Computed values

When ZnMg2O3 in P-3m1 (+1% strain applied along the [0001] axis) is calculated with LDA, the average electron effective mass is 0.30 m_0.

We ran PBEsol on α-Ga4GeO8 in C2/m and found that its average electron effective mass is 0.26 m_0.

When Pb3WO5BrCl in Cmcm (-2% biaxial strain in the (010) plane) is calculated with r2SCAN (remark: doubtful), the average electron effective mass is 1.61 m_0.

When 8H-SiC (under biaxial strain of +0.8% in the (10-10) plane) is calculated with GFN1-xTB (tight binding) (remark: doubtful), the average electron effective mass is 0.53 m_0. Experiment gives unstrained SiC (α, P63mc) an electron mass of 0.6 m_e (averaged effective mass).

When an ultrathin sheet of As4Se4BrClI2 is calculated with PBE (remark: doubtful: the k-points may have missed a band edge, or a crossing of bands), the average electron effective mass is 0.44 m_0.

We ran PBEsol on HfSiC2 in P3m1 and found that its average electron effective mass is 0.57 m_0.

When Sc2BN3 in P3m1 is calculated with r2SCAN, the average electron effective mass is 0.28 m_0.

When ScInAlGaO6 in R3 (-0.75% biaxial strain in the (0001) plane) is calculated with PBEsol, the average electron effective mass is 0.35 m_0.

We ran r2SCAN on HfSiO4 in Cmmm and found that its average electron effective mass is 0.56 m_0.

When SnSi3Se8 in P-4 is calculated with WC, the average electron effective mass is 0.40 m_0.

We ran RPBE on TiSiC2 in P63mc (under biaxial strain of +3% in the (0001) plane) and found that its average electron effective mass is 0.45 m_0.

We ran PBEsol+D3(BJ) on GaAl5P3As3 in P3m1 (-1% biaxial strain in the (0001) plane) and found that its average electron effective mass is 0.32 m_0.

When NaBa4Bi3O in I4/mcm (+3% uniaxial strain along [001], other dimensions held) is calculated with PBEsol (remark: doubtful: the gap is so narrow that the bands may be inverted), the average electron effective mass is 0.39 m_0.

When an ultrathin sheet of TiHf2S5Se (at the lattice parameters of Hf2ZrS5Se) is calculated with PBE, the average electron effective mass is 0.59 m_0.

We ran GFN1-xTB (tight binding) on Ge2Si3 in R3m (under biaxial strain of +2% in the (0001) plane) and found that its average electron effective mass is 0.33 m_0.

We ran PBEsol+D3(BJ) on In4Se3S in P3m1 and found that its average electron effective mass is 0.07 m_0.

When TiO2 in P3221 (under biaxial strain of +2.4% in the (0001) plane) is calculated with r2SCAN, the average electron effective mass is 1.19 m_0. Measurements on unstrained TiO2 (anatase, I41/amd) find an electron mass of 1 m_e (approximate).

We ran PBE on InCr2LiF8 in I422 and found that its average electron effective mass is 0.73 m_0.

When TiSi3O8 in Immm is calculated with GLLB-SC, the average electron effective mass is 1.84 m_0.

We ran PBE on ZnHgS2 in P3m1 and found that its average electron effective mass is 0.08 m_0.

When beta-Si3N4 in P63/m (-1% strain applied along the [1-100] axis) is calculated with PBEsol+D3(BJ), the average electron effective mass is 0.49 m_0. Experiment gives Si3N4 (amorphous) an electron mass of 0.5 m_e (film, approximate value).

We ran r2SCAN on Ba2TiSnO6 in P4/mmm (-2% biaxial strain in the (110) plane) (remark: doubtful) and found that its average electron effective mass is 1.70 m_0.

When TiSiO4 in P-6m2 (+3% uniaxial strain along [1-100], other dimensions held) is calculated with LDA (remark: doubtful), the average electron effective mass is 6.77 m_0.

We ran PBEsol on LiPF6 in R-3 (under biaxial strain of +1% in the (0001) plane) and found that its average electron effective mass is 0.82 m_0.